Calculated properties

1. Cs2PdH2 (Pnnm), (001) surface, 8.1 Å film: HISS+SOC VBM depth below vacuum 3.3 eV